interstitial Au solute atom in hydrogen-containing amorphous silicon nitride (SiN:H, 20% H), charge state q = +3, electron chemical potential at midgap, average over the cells' most stable sites by r2SCAN+rVV10 on r2SCAN geometries (remark: not checked against measurements; the glass is a bond-switching model; the guest binds to a flaw of the glass in some cells) -> solution energy with bulk gold as the reference state 5.85 eV, solution energy relative to an isolated Au atom 2.03 eV
interstitial Bi solute atom in hydrogen-containing amorphous silicon nitride (SiN:H, 20% H), charge state q = +3, electron chemical potential at midgap, average over the cells' most stable sites by PBEsol on r2SCAN geometries (remark: not checked against measurements; the glass is a bond-switching model; the guest binds to a flaw of the glass in some cells) -> solution energy with bulk bismuth as the reference state 4.87 eV, solution energy relative to an isolated Bi atom 1.97 eV
V$_2$N (space group P$\bar{3}$1m), oxygen trapped by the nitrogen vacancy, symmetry-distinct N site of lowest energy, O–V coordination number 6, vacancy creation included, O$_2$ gas and elemental N as reservoirs by r²SCAN (remark: not checked against measurements) -> solution energy E$_{sol}$ excluding zero-point energy -0.82 eV, heat of solution with zero-point correction -0.78 eV
Ni$_3$Al (space group Pm$\bar{3}$m), interstitial S, S absorbed from S$_2$ gas into its preferred site, coordinated to 6 Ni by r²SCAN (remark: not checked against measurements; run without spin, though r2SCAN would give the crystal moments) -> solution energy E$_{sol}$ excluding zero-point energy 0.65 eV, heat of solution with zero-point correction 0.72 eV
Rh_i in amorphous TeO$_2$, charge state q = +2, electron chemical potential at midgap, average over the cells' most stable sites by PBEsol on r2SCAN geometries (remark: not checked against measurements; a learned potential made the glass) -> solution energy with bulk rhodium as the reference state 1.66 eV, solution energy relative to an isolated Rh atom -5.02 eV
Ta$_2$AlC (space group P6$_3$/mmc), vanadium substituting for Ta by r²SCAN (remark: not checked against measurements) -> dissolution energy of V with elemental bulk V and Ta as reference states 0.19 eV
CaMgSi$_2$O$_6$ with an amorphous structure, one triplet O2 molecule, most stable location in one simulation box, center-to-nearest-atom distance in undisturbed glass: 1.71 Å, shortest contact: O···Ca 2.46 Å by PBE0-D3(BJ) on r2SCAN+rVV10 geometries (remark: not checked against measurements; a learned potential made the glass; bonds of the glass change; the search can miss sites where the gas takes an electron or reacts) -> E$_{sol}$ (vs. free gas, < 0 if bound) 0.75 eV
WC (space group P$\bar{6}$m2), interstitial Zn by optB86b-vdW on r2SCAN geometries (remark: not checked against measurements) -> E$_{sol}$(Zn) vs. bulk Zn 7.40 eV
Fe_i in amorphous Al$_2$O$_3$, net charge 0, mean of per-cell minimum-energy sites by r2SCAN+rVV10 on r2SCAN geometries (remark: not checked against measurements; a learned potential made the glass) -> solution energy with bulk iron as the reference state 3.26 eV, solution energy relative to an isolated Fe atom -1.62 eV
TiC (space group Fm$\bar{3}$m), K substituting for Ti by r²SCAN (remark: not checked against measurements) -> dissolution energy of K with elemental bulk K and Ti as reference states 11.91 eV
Co_i in amorphous ZrSiO$_4$, charge state q = +3, electron chemical potential at midgap, average over the cells' most stable sites by HSE06 on r2SCAN geometries (remark: not checked against measurements; a learned potential made the glass) -> solution energy relative to an isolated Co atom -2.45 eV
MoN (space group Pnma), interstitial Ir by optB86b-vdW on r2SCAN geometries (remark: not checked against measurements; the perfect host can distort, which makes this less sure) -> E$_{sol}$(Ir) vs. bulk Ir 8.09 eV